{"compound": "lanthanum yttrium oxide", "space_group": "P3m1", "system": "biaxially strained by -1.5% in the (0001) plane", "method": "sX-LDA", "calculated minimum direct energy gap [eV]": 5.791}